{"compound": "Zn2MnGa2N5", "space_group": "#1", "method": "HSE06 hybrid DFT", "computed smallest direct band-gap energy E_g,dir [eV]": 2.21}
{"compound": "1:2 ordered perovskite barium magnesium tantalate", "method": "r²SCANh", "enthalpy of formation [eV/atom]": -3.32}
{"compound": "MgNi2MnO4", "space_group": "P2", "method": "r²SCAN+U", "enthalpy of formation [eV/atom]": -1.87}
{"compound": "Mn7O6F2", "space_group": "Imm2", "system": "element: Mn", "method": "PBEsol+U+V (U and V by linear response)", "PBEsol+U+V max. site moment [μB]": 4.18}
{"compound": "Ca7Au3", "space_group": "#186", "method": "r2SCAN meta-GGA", "magnetic moment per atom [μB/atom]": 0.00}
{"compound": "Li17Cr7O24", "space_group": "#5", "method": "r2SCAN meta-GGA", "cell volume per atom [Å³/atom]": 8.3}
{"compound": "Cs2ScInF6", "space_group": "#225", "method": "r2SCAN meta-GGA", "ρ_calc [g/cm3]": 4.43, "E_hull (compound itself excluded from the hull) [meV/atom]": 49, "cohesive energy [eV/atom]": 4.60}
{"compound": "CuCr2O7 (copper dichromate)", "space_group": "#15", "method": "DFT (PBE)", "ρ_calc [g/cm3]": 2.81, "E_hull (compound itself excluded from the hull) [meV/atom]": -18, "cohesive energy [eV/atom]": 4.85}